Simulation summary

Formula	System	Functional	Remark	ΔE_rxn (separated reactants → adsorbed products, surface annealed) [eV]
clean (0001) surface of ruthenium	reaction SiMe2Cl2 → SiC2H6* + Cl* + Cl* (in which further bonds part too; SiMe2Cl2 = dichlorodimethylsilane), 1.01 nm² cell	rev-vdW-DF2//r2SCAN+rVV10	not checked against measurements; other bonds change too	-2.94